Germanium-site antimony (Sb(Ge)) (site 7 of 9) in Sn2Ge9Si (space group #156) (sublattice concentration 1/36) was studied in DFT-r2SCAN, where its computed E_LUMO − E_HOMO equals 0.000 eV.

PbCo2F6 (space group #162) was studied in BLYP, where its computed E_LUMO − E_HOMO equals 0.600 eV.

Pb substituting for Mg in MgScZrIr (space group F-43m) (1 in 8) was studied in DFT-r2SCAN, where its computed E_LUMO − E_HOMO equals 0.000 eV.

Within DFT-HSE06, oxygen-site sulfur (S(O)) (site 1 of 3) in Ba2CuSi2O7 (space group #113) (sublattice concentration 1/28) is found to have a computed E_LUMO − E_HOMO of 3.360 eV, a total magnetization of the cell of 4 μB and a maximum local spin moment of 0.777 μB.

Within DFT-HSE06, Cd4Hg3S6Se (space group #160) is found to have a computed E_LUMO − E_HOMO of 0.657 eV.

ordered InP0.125As0.875 (space group #38) was studied in DFT (LDA), where its computed E_LUMO − E_HOMO equals 0.000 eV.

Within DFT (LDA), titanium-site magnesium (Mg(Ti)) in MnTiVSe4 (space group #1) (sublattice concentration 1/4) is found to have a computed E_LUMO − E_HOMO of 0.000 eV.

Neutral antisite titanium on the palladium sublattice (Ti(Pd)) in Ti2Pd2InSb (space group #43) (periodic cell with 24 atoms) was studied in DFT-HSE06 (remark: doubtful: the moment doesn't fit the electron count, so bands are partly filled on this k-mesh), where its computed E_LUMO − E_HOMO equals 0.000 eV, its total magnetization of the cell equals 4.75 μB and its maximum local spin moment equals 1.369 μB.

Within DFT-HSE06, oxygen-site silicon (Si(O)) in rock salt burnt lime (space group #225) (sublattice concentration 1/16) is found to have a computed E_LUMO − E_HOMO of 0.000 eV, a total magnetization of the cell of 2 μB and a maximum local spin moment of 0.529 μB.

Neutral antisite aluminum on the phosphorus sublattice (Al(P)) (site 3 of 7) in In5GaAlP7 (space group #160) (periodic cell with 42 atoms) was studied in r2SCAN+D3(BJ)-ATM, where its computed E_LUMO − E_HOMO equals 0.000 eV.

A neutral lanthanum-site vacancy (V(La)) (next to 1 Ge, 3 Se and 2 Si) in La6SiGe2Se3 (space group #12) (periodic cell with 36 atoms) was studied in PBEsol+D3(BJ), where its computed E_LUMO − E_HOMO equals 0.000 eV.

Cadmium-site silver (Ag(Cd)) in ordered Mg0.25Cd0.25Zn0.5O (space group #10) (sublattice concentration 1/4) was studied in DFT-HSE06, where its computed E_LUMO − E_HOMO equals 0.000 eV.

laitakarite (Bi4Se3) (space group #166) was studied in HSE06+D3(BJ), where its computed E_LUMO − E_HOMO equals 0.025 eV.

Indium-site mercury (Hg(In)) (site 1 of 2) in monoclinic indium orthovanadate (space group #12) (sublattice concentration 1/4) was studied in DFT-HSE06 (remark: doubtful: the k-mesh, or the interpolation on it, may be too coarse), where its computed E_LUMO − E_HOMO equals 0.000 eV.

Neutral antisite aluminum on the phosphorus sublattice (Al(P)) (next to 4 Al) in GaAl5P2As4 (space group #156) (periodic cell with 48 atoms) was studied in DFT-HSE06, where its computed E_LUMO − E_HOMO equals 0.123 eV and its maximum local spin moment equals 0.377 μB.

Within DFT-HSE06, Si substituting for Al in TaFe2Al (space group P4/mmm) (1 in 8) is found to have a computed E_LUMO − E_HOMO of 0.000 eV and a maximum local spin moment of 0.203 μB.